aqueous cleavage of the Si-Si bond of Si(SiH3)(PH2)(OH)-SiH3 (a cluster model of silicon with phosphorus) by HF2⁻, 3 added explicit waters, c(etchant) = 1 mol/L, associative path instead of the lowest path located | DLPNO-CCSD(T)/CBS//B3LYP-D4 plus ωB97M-V/SMD solvation (remark: this method missed its lab check) | Gibbs free energy of activation ΔG‡ at 25 °C for the greatest climb from the reactants or any previously reached minimum: 81.4 kJ mol⁻¹
gas-phase dissociation Ru(dmbd)(CO)2⁺ → Ru(dmbd)(CO)⁺ + CO, dmbd: 2,3-dimethylbutadiene | ωB97M-V//ωB97X-D3(BJ) (remark: not checked against measurements; far from the other functionals) | dissociation energy (T = 0 K): 1.66 eV
phosphosilicate glass (P/Si molar ratio 0.125, simulated as Si32P4O74), one triplet O2 molecule, at one cell's bottleneck, in a ring of 6 Si, 1 P and 7 O atoms, centred 1.99 Å from the nearest atom of the undisturbed glass, closest contact O to O 2.48 Å, at the transition state | r2SCAN+rVV10 (remark: the glass is a bond-switching model; the search can miss sites where the gas takes an electron or reacts) | sum of the net Bader charges of the molecule's atoms: -0.02 e | proportion of the isolated molecule's spin that remains localised on it: 0.98 | bond length r of the molecule: 1.225 angstrom | maximum displacement magnitude among the glass matrix atoms: 0.59 angstrom | glass deformation energy E_def: 0.49 eV
reduced-density amorphous InGaZnO4 (ρ = 4.75 g cm⁻³), O atom (neighbours Ga at 1.84 Å (which has 4 O), In at 2.10 Å (4 O), In at 2.15 Å (6 O); 2.65 Å from the defect) at an O vacancy (charge 0; the missing O was bonded to 1 In, 1 Ga and 2 Zn; nearest metals Zn at 2.1 Å, Ga at 2.2 Å, In at 2.3 Å, Zn at 2.4 Å and Zn at 3.0 Å), broadened by 1 eV, energy scale aligned to the experimental peak of ZnO | LAK with a full core hole on r2SCAN geometries (remark: such values missed their lab check; a learned potential made the glass) | X-ray absorption onset E_onset at the O K edge (0.25 Mb criterion): 531.92 eV | center of mass of the O K-edge XAS spectrum between 528 and 548 eV: 538.45 eV | O K-edge XAS peak position (1st of 3 peaks): 533.0 eV | O K-edge photoabsorption peak location (no. 2 of 3): 536.3 eV | energy of the 3rd of 3 peaks in the O K-edge XAS spectrum: 540.9 eV
*BHI → *BH + *I over Mo(110) | harmonic transition-state theory on optB88-vdW//rev-vdW-DF2 (remark: the same calculation in rev-vdW-DF2 missed its lab check on barriers; no saddle, as the path falls straight to the products) | log₁₀ of the forward rate constant k_f (s⁻¹) at 200 °C: 12.1 | log₁₀ of the forward rate constant k_f (s⁻¹) at 300 °C: 12.1 | log₁₀ of the forward rate constant k_f (s⁻¹) at 400 °C: 12.1 | log10 of the backward rate constant in site⁻¹ s⁻¹ at 300 °C and unit coverages: 3.4
α-cristobalite SiO2(101) with 4.9 single silanols per nm², surface Si atom (bonded to 3 O, and to N of the adsorbate; 1.4 Å below the adsorbate-free surface's top heavy atom) beside the adsorbed product of the step OH* + aniline → NHPh* + H2O, coverage 0.61 per nm² | r2SCAN+rVV10 (remark: the product may have lower forms) | silicon–oxygen bond length: 1.62 angstrom | r(Si_surf–N_ads): 1.71 angstrom
a-InGaZnO (In:Ga:Zn = 1:3:6), O atom (bonded to 1 In, 1 Ga and 1 Zn; 2.73 Å from the defect) at an O vacancy holding one H (charge +1; as H on metal; the missing O was bonded to 1 Ga and 2 Zn; nearest metals Ga at 1.8 Å, Zn at 1.9 Å, Zn at 2.3 Å, Zn at 2.6 Å and Ga at 3.3 Å) | r²SCAN (remark: such values missed their lab check; a learned potential made the glass) | C_Q(¹⁷O): 4.35 MHz | quadrupolar asymmetry parameter η_Q: 0.50
titanium mononitride in Fm-3m, Ar diffusing interstitially, stable configuration: substitutional Ar on the N sublattice plus the ejected N atom | r2SCAN + harmonic transition-state theory (remark: not checked against measurements; the small cell strains the interstitial, raising its energy; the small cell strains the saddle, raising its energy; most of the impurity would be trapped at vacancies, so a measured diffusivity would be lower) | log10 of the diffusion coefficient in m²/s at 100 °C: -28.8 | log10 of the diffusion coefficient in m²/s at 400 °C: -19.5 | log10 of the diffusion coefficient in m²/s at 800 °C: -15.2 | diffusion E_a (local Arrhenius slope, 400 °C): 1.55 eV | log₁₀[D₀/(m² s⁻¹)] at 400 °C: -7.9
RuAl in Pm-3m, free-standing 0.63 nm thick (110) film, 3 atomic layers, 300 K, current along [001] | r²SCAN (remark: not checked against measurements) | width-normalised Sharvin conductance G_Sh/W: 8.37 G₀/nm | ballistic electrical conductance divided by cross-section area: 1.02 ×10¹⁵ S/m² | ballistic conductance per unit area normalised by its bulk value: 0.809 | σ/σ_bulk in the constant relaxation time approximation with τ = τ_bulk: 0.600
gas-phase insertion TiCpCl3 + SiH2 → Ti(SiH2Cl)CpCl2 | PBE0-D3(BJ)//ωB97X-D3(BJ) (remark: the same calculation in ωB97M-V missed its lab check on transition metals' reaction enthalpies) | ΔH of reaction at 298 K: -205.7 kJ mol⁻¹
interstitial Mo in a-Si:H with 10 at.% H, energetically preferred site of each cell, arithmetic mean over cells | r2SCAN+rVV10 on r2SCAN geometries (remark: not checked against measurements; a learned potential made the glass; charge or spin leaves the guest in some cells) | (+1/+2) level relative to the valence band maximum: 0.20 eV | (0/+1) level relative to the valence band maximum: 0.40 eV
gas-phase reaction Fe(Me-amd)2 → Fe(Me-amd) + Me-amd, Me-amd: N,N'-dimethylacetamidinato | a collision-limit estimate on ωB97M(2)//PBE0-D3(BJ) (remark: not checked against measurements; a ground state's spin is unsure) | log₁₀ of the upper-bound high-pressure-limit rate coefficient in s⁻¹ at 200 °C: -25.4 | log₁₀ of the upper-bound high-pressure-limit rate coefficient in s⁻¹ at 300 °C: -17.5 | log₁₀ of the upper-bound high-pressure-limit rate coefficient in s⁻¹ at 400 °C: -12.0
interstitial O in amorphous Ga-Zn oxide (Ga:Zn = 2:1), at a site where it rests at charge 0 as a peroxide ion, with O bonded to Ga at 1.89 Å, Zn at 2.10 Å, and O bonded to Ga at 1.95 Å, Zn at 2.16 Å, Zn at 2.22 Å | HSE (remark: a learned potential made the glass; not checked against measurements, and a related check on crystals missed; the RPA puts such levels lower in energy; one site in one model; includes a lasting rearrangement of the glass) | (−2/0) level's depth below the conduction band minimum: 1.71 eV
3C-SiC in F-43m, Pd on C's site, charge +2, no free-carrier scattering, 1e20 defects/cm³, 300 K, relaxation-time approximation | r2SCAN + T-matrix and Boltzmann transport (remark: this method missed its lab check on dopants that give free carriers; the defect's scattering is probably a little low; may not be converged in the phonon mesh) | phonon frequency f_50 at 50% of the accumulated κ_ph: 4.7 THz | Λ_ph at 50% cumulative κ_ph: 270 nm
a-InGaZnO (In:Ga:Zn = 1:3:2), O atom (neighbours Ga at 1.88 Å (which has 5 O), Ga at 2.10 Å (5 O), In at 2.27 Å (6 O), In at 2.36 Å (4 O); 1.99 Å from the defect) at an O vacancy holding one H (charge -1; as H on metal; the missing O was bonded to 1 In, 1 Ga and 2 Zn; nearest metals Ga at 1.5 Å, Zn at 1.9 Å, Zn at 2.6 Å, In at 2.7 Å and Ga at 3.6 Å) | HSE06 ΔSCF on r2SCAN geometries (remark: not checked against measurements; a learned potential made the glass; it may ionize in a larger cell; metals trap two of the electrons, and in HSE06 such forms are almost never as stable as charge +1; without the cell's charged background, about 0.2 eV higher per unit of positive charge) | ΔE_B(O 1s) with respect to the pristine-film O average: -1.21 eV
CuAl in C2/m, anti-site disordering, LRO parameter 0.50, ordered = 1, random = 0 | GGA-PBEsol (remark: not fully relaxed) | density of states at the Fermi level: 0.26 states/(eV atom) | energy per atom relative to the perfect crystal: 0.127 eV per atom
β-yttrium trialuminide in R-3m, geometry optimized at the r²SCAN level | LAK + Boltzmann transport with a constant relaxation time (remark: the same calculation in r2SCAN missed its lab check on Hall coefficients for a constant mean free path; the mean Hall coefficient's sign depends on the scattering that is assumed) | weak-field ordinary Hall coefficient at 295 K with the magnetic field along the a axis: -0.851 ×10⁻¹⁰ m³/C | low-field ordinary Hall coefficient R_H at 295 K for B ∥ c: -7.68 ×10⁻¹⁰ m³/C | 295 K ordinary Hall coeff. (low field, avg. over directions, − for electrons, + for holes): -3.13 ×10⁻¹⁰ m³/C
organosilicate glass (SiCOH) with CH2 as a quarter of its bridges (modelled as Si32C16O48H32), one Ne atom | transition-state theory on rev-vdW-DF2 on r2SCAN+rVV10 geometries (remark: not checked against measurements; the glass is a bond-switching model; uncertain by an order of magnitude or more; a real film may be far more permeable) | log10 of the permeability coefficient in mol/(m·s·Pa) at infinite dilution and 25 °C, median over 5 simulation cells: -19.2 | log10 of the permeability coefficient in mol/(m·s·Pa) at infinite dilution and 200 °C, median over 5 simulation cells: -17.0 | log10 of the permeability coefficient in mol/(m·s·Pa) at infinite dilution and 400 °C, median over 5 simulation cells: -15.8
Mo(cyclo[CCHCHCHCHCH]) adsorbed on Si-terminated Mo3Si(110) | rev-vdW-DF2 | nearest surface Si distance from adsorbate Mo: 2.50 angstrom | shortest Mo(adsorbate)–Mo(surface) bond length: 2.72 angstrom | nearest surface Si distance from adsorbate C: 1.93 angstrom | longest Mo-C bond length in the adsorbate: 2.36 angstrom | d_max(C-C) within the adsorbate: 1.44 angstrom
Hf(NEtMe)4 adsorbed on amorphous Al2O3 with 7.2 OH per nm², non-dissociative adsorption, θ = 0.45 nm⁻² | ωB97M-V//r2SCAN+rVV10 (remark: not checked against measurements; one small patch, and a learned potential made the glass; the surface is metastable, as it has a lower form; at best metastable, as a reacted form is lower in r2SCAN+rVV10) | E_slab+ads − E_slab − E_ads,free: -2.08 eV
amorphous-phase HfO2, θ(F) = 6.7 nm⁻², reaction Hf* + 4 F* → Hf vacancy + HfF4(g) at a top Hf atom (originally bonded to 5 F and 1 O), 1.19 nm² supercell | r2SCAN+rVV10 (remark: not checked against measurements; one patch of a glass that a learned potential made; the surface is metastable, as it has a lower form) | energy to desorb the etch product: 4.32 eV
La2Sn5 in Cmmm, r2SCAN structure, axes a < c < b | LAK + Boltzmann transport with a constant mean free path (remark: not checked against measurements) | three-axis average of the transverse orbital MR at a field-mean free path product of 100 T nm: 11 % | three-axis average of the transverse orbital MR at a field-mean free path product of 1000 T nm: 190 % | longitudinal orbital MR ratio [ρ(B) − ρ(0)]/ρ(0) at Bℓ = 100 T nm, three-axis mean: 5.7 % | longitudinal orbital MR ratio [ρ(B) − ρ(0)]/ρ(0) at Bℓ = 1000 T nm, three-axis mean: 51 %
a 6-atom Sn cluster on monolayer WSe2, unreacted with the surface | HSE06+D3(BJ)//r2SCAN+rVV10 (remark: the same calculation in r2SCAN+rVV10 missed its lab check; the flat form isn't level) | energy of the heaped or upright form less the flat-lying form: -0.63 eV
aqueous Ge–Ge hydrolysis of the germanium model cluster Ge(GeH3)3–GeH3, model with 3 extra explicit waters, reacting directly in pure water without forming an adduct | r2SCAN-D4/SMD//B3LYP-D4 (remark: this method missed its lab check; no saddle was found, so a constrained structure stands in for it) | G(TS1) − G(separated reactants) for Ge–O formation, Ge–Ge cleavage and H transfer at 25 °C: 183.1 kJ mol⁻¹